Calculated properties

LDA (VWN) predicts that La4NiPt3Sn2 (Cm) has a N(E) within ~0.2 eV of E$_F$ of 0.724 states/eV per atom.
HSE predicts that Ir$_3$Co$_4$ (No. 160) (+1% uniaxial strain parallel to [1$\bar{1}$00]) has a N(E) within ~0.2 eV of E$_F$ of 0.406 states/eV per atom, a spin polarization near the Fermi level of -14.85 % and a largest local magnetic moment (spin contribution) of 2.210 Bohr magnetons.
r²SCAN predicts that TiPd2Al (P63/mmc) has a N(E) within ~0.2 eV of E$_F$ of 0.680 states/eV per atom.
optB88-vdW predicts that PbSiP2 (P3m1) (-4.5% biaxial strain in the (0001) plane, other dimensions held) has a N(E) within ~0.2 eV of E$_F$ of 0.178 states/eV per atom, a ⟨v$_F$⟩ of 3.292 10⁵ m/s, a ΔE vs. the undeformed cell of 45.84 meV atom⁻¹ and an average in-plane stress (tensile positive) of -6.223 GPa.
MS-PBEl predicts that FePtO$_3$ (No. 148) (remark: not the ground state) has a N(E) within ~0.2 eV of E$_F$ of 0.808 states/eV per atom and a largest local magnetic moment (spin contribution) of 3.652 Bohr magnetons.
GGA-PBEsol predicts that Fe2PtPdNi4 (P4/mmm) has a N(E) within ~0.2 eV of E$_F$ of 0.807 states/eV per atom, a spin polarization near the Fermi level of -60.33 %, a largest local magnetic moment (spin contribution) of 3.014 Bohr magnetons, a magnetocrystalline anisotropy energy (MAE, easy axis positive) of 0.031 meV atom⁻¹, a uniaxial magnetocrystalline anisotropy constant K$_u$ (positive for easy axis) of 0.424 MJ/m³ and an atomic orbital magnetic moment (most magnetic element) of 0.066 Bohr magnetons.
HSE predicts that ZrMo$_2$Se$_4$Te$_2$ (No. 8) has a N(E) within ~0.2 eV of E$_F$ of 0.355 states/eV per atom.
GGA-PBEsol gives Sc3Au2Hg (P4/mmm) a N(E) within ~0.2 eV of E$_F$ of 0.787 states/eV per atom.
GGA-PBEsol predicts that MgPt$_2$Ga (No. 225) has a N(E) within ~0.2 eV of E$_F$ of 0.440 states/eV per atom and a ⟨v$_F$⟩ of 7.788 10⁵ m/s.
PBEsol+SOC gives CuAl2-type iron distannide (under biaxial strain of -2.4% in the (001) plane) a N(E) within ~0.2 eV of E$_F$ of 0.592 states/eV per atom, a largest local magnetic moment (spin contribution) of 1.443 Bohr magnetons and a maximum magnitude of the site-projected orbital moment of 0.037 Bohr magnetons. As measured, unstrained FeSn2 (C16 (CuAl2 type), I4/mcm) has an ordered moment of 1.64 μB (for Fe, 5 K).
r²SCAN predicts that MoPd$_6$Au$_2$ (No. 12) has a N(E) within ~0.2 eV of E$_F$ of 0.897 states/eV per atom.
GGA-PBEsol gives WCrPd4 (P4/mmm) (remark: not the ground state; doubtful) a N(E) within ~0.2 eV of E$_F$ of 0.943 states/eV per atom.
rev-vdW-DF2 predicts that Ta$_3$W$_2$Mo$_3$ (No. 47) has a N(E) within ~0.2 eV of E$_F$ of 0.507 states/eV per atom.
r²SCAN predicts that Y$_4$CoNi$_3$Sn$_2$ (No. 8) has a N(E) within ~0.2 eV of E$_F$ of 0.651 states/eV per atom.
GGA-PBEsol predicts that La2Pt3ZnSn4 (P-4m2) (+1.5% biaxial strain in the (001) plane) has a N(E) within ~0.2 eV of E$_F$ of 0.419 states/eV per atom and an average in-plane stress (tensile positive) of 1.310 GPa.
HISS predicts that BaNiSn$_2$ (No. 63) has a N(E) within ~0.2 eV of E$_F$ of 0.413 states/eV per atom.
r²SCAN predicts that LaLuSbBi (R3m) has a N(E) within ~0.2 eV of E$_F$ of 0.112 states/eV per atom.
HSE predicts that LaAlSi$_2$ (No. 164) has a N(E) within ~0.2 eV of E$_F$ of 0.267 states/eV per atom.
HSE gives Pd$_4$AuCuSn$_2$ (No. 47) (under biaxial strain of -4.5% in the (001) plane) a N(E) within ~0.2 eV of E$_F$ of 0.403 states/eV per atom, a ΔE vs. the undeformed cell of 44.40 meV atom⁻¹ and an average in-plane stress (tensile positive) of -10.33 GPa.
HSE gives Fe3Al (Fm-3m) (-2.4% uniaxial strain along [111]) (remark: doubtful: the cells may be in different spin or electronic states, so their differences needn't come from the stated change) a N(E) within ~0.2 eV of E$_F$ of 0.384 states/eV per atom, a spin polarization near the Fermi level of -37.16 %, a largest local magnetic moment (spin contribution) of 2.994 Bohr magnetons, a ΔE vs. the undeformed cell of -5.736 meV atom⁻¹ and a uniaxial stress σ (positive in tension) of -0.475 GPa. Measurements on unstrained Fe3Al (Fm-3m) find an ordered moment of 2.14 μB (for Fe, Fe I site).
HSE gives Hf4Ru3Zn (P4/mmm) (at 4 GPa) a N(E) within ~0.2 eV of E$_F$ of 0.148 states/eV per atom.
GGA-PBEsol predicts that Fe$_3$Pt$_2$Pd$_3$ (No. 115) (under biaxial strain of +3% in the (001) plane) has a N(E) within ~0.2 eV of E$_F$ of 0.943 states/eV per atom, a spin polarization near the Fermi level of -43.58 %, a largest local magnetic moment (spin contribution) of 3.016 Bohr magnetons, a ΔE vs. the undeformed cell of 16.50 meV atom⁻¹ and an average in-plane stress (tensile positive) of 5.783 GPa.
GGA-PBEsol predicts that Pd7In (I4/mmm) (at 2.5 GPa) has a N(E) within ~0.2 eV of E$_F$ of 1.256 states/eV per atom.
BEEF-vdW predicts that CoGe (cobalt monogermanide) (No. 191) has a N(E) within ~0.2 eV of E$_F$ of 0.451 states/eV per atom.